{"formula": "BCoMo", "sg": "Pnma", "case": "(210) slab", "xc": "the study of adsorption in BEEF-vdW (on RPBE's structures)", "spread of the adsorption energy of CO over BEEF-vdW's ensemble [eV]": 0.18}
{"formula": "Cu₂In₂MgS₅", "sg": "Cm", "xc": "hybrid DFT (HSE06)", "theoretical least direct gap [eV]": 1.26, "theoretical band gap with spin-orbit coupling [eV]": 1.26}
{"formula": "Sc7V8MoO32", "sg": "C2", "xc": "DFT (r2SCAN)", "density [g/cm³]": 4.41, "energy above competing phases [meV/atom]": 58, "cohesive energy [eV/atom]": 6.36}
{"formula": "GaPdSm", "sg": "Pnma", "case": "(101) slab", "xc": "DFT (r2SCAN)", "adsorption energy of whole H2S in r2SCAN [eV]": -0.77}